{"compound": "a-HfO₂ (6.7 OH/nm²)", "system": "reaction O-H* + HfCpCl3 → O-Hf(C5H5)Cl2* + HCl (HfCpCl3 = trichloro(cyclopentadienyl)hafnium) at a full inhibitor layer of acetic acid (bound by AcOH + OH* → C2H3O2* + H2O; 6.7 per nm²), less one molecule per cell,, 1.19 nm² cell, gas at 10 Pa", "method": "transition-state theory on r²SCAN+rVV10", "remark": "not checked against measurements; a surface atom is drawn up, over an unknown barrier; from a constrained structure, not a true saddle; one patch of a glass that a learned potential made; with estimated vibrations", "log10(net TOF / s⁻¹) at 150 °C, without competing reactions": -16.6, "log10(net TOF / s⁻¹) at 250 °C, without competing reactions": -13.9, "log10(net TOF / s⁻¹) at 350 °C, without competing reactions": -12.1}
{"compound": "clean TiN(100)", "system": "Mo(CO)6 adsorbed on a full inhibitor layer of butanal (bound by butanal → C4H7O* + ½ H2; 5.6 per nm²), 1.78 nm² cell", "method": "r²SCAN+rVV10", "remark": "not checked against measurements", "molecular adsorption energy (negative if bound) [eV]": -0.56}